Calculations on Ru2Co2NiSi10 [R3m] (+1% biaxial strain in the (0001) plane) with DFT-PBEsol yield a N(E) within ~0.4 eV of EF of 0.360 states/eV per atom, an E(ε) − E(0) of 2.567 meV per atom and a half-trace of the in-plane stress tensor (compression negative) of 2.988 GPa.
Calculations on NiAlF5 [C2/m] (-0.8% biaxial strain in the (001) plane) with DFT-PBEsol yield a lattice constant a of 6.992 angstrom, a b of 7.393 angstrom, a c lattice constant of 3.472 angstrom, a density of 3.851 g/cm³, an average nearest-neighbor distance of 1.804 angstrom and a distance from aluminum to the closest atom in its first coordination shell of 1.736 angstrom.
With revPBE, we obtain for ordered Ga0.5Al0.5Sb [No. 12] (-2% biaxial strain in the (001) plane) (remark: doubtful: the k-mesh, or the interpolation on it, may be too coarse) a N(E) within ~0.2 eV of EF of 0.346 states/eV per atom and an average vF of 9.924 10⁵ m/s.
Calculations on HfSn3S6Se2 [Cm] with MACE-MPA-0 (machine-learned potential) yield an E_form of -0.65 eV atom⁻¹.
Calculations on B1 zinc(II) oxide (+0.5% biaxial strain in the (001) plane) with DFT-PBEsol yield an E(ε) − E(0) of 0.288 meV per atom and a half-trace of the in-plane stress tensor (compression negative) of 1.100 GPa.
With GW (G0W0@PBE), we obtain for ZnCdSn2O6 [No. 146] a calculated band gap of 2.55 eV.
Calculations on ZnTaO3 [No. 221] with SevenNet-0 (machine-learned potential) yield a VRH shear modulus G of 56.88 GPa, a VRH-averaged elastic modulus E of 155.4 GPa, a second-order elastic constant C11 of 339.1 GPa, a second-order elastic constant C12 of 120.1 GPa, a second-order elastic constant C44 of 35.51 GPa and a Voigt-Reuss-Hill Poisson ratio ν_VRH of 0.366.
With DFT-PBEsol, we obtain for TaNbO5 [C2/m] (at 3 GPa) a cell volume per atom of 13.6 Å³ per atom.
Calculations on Hf2ZrSnO8 [Pm] with DFT-PBEsol yield an E_form of -3.12 eV atom⁻¹.
With DFT-PBE, we obtain for tetragonal SZO [No. 140] (remark: doubtful) an E_form of -3.29 eV atom⁻¹. In the lab, SrZrO3 (Pnma) shows a formation enthalpy of -1767.3 kJ/mol, or -3.6634 eV/atom (298 K).
Calculations on Sr2TiSnO6 [P4mm] with rigid-ion Morse (force field) (remark: doubtful) yield a cell volume per atom of 12.8 Å³ per atom.
With DFT (r2SCAN), we obtain for ScCu2GaO4 [No. 164] (at 3 GPa) a calculated band gap of 1.49 eV.